Calculated properties

Q: What does r2SCAN+rVV10 give for the (130) surface of KY2CuS4 (Cmcm)?
A: The surface energy is 0.63 J m-2.

Q: What does r²SCAN give for filled skutterudite Fe4P12Pr (remark: 4f moments left out)?
A: The total magnetic moment per atom is 0.00 μ_B/atom.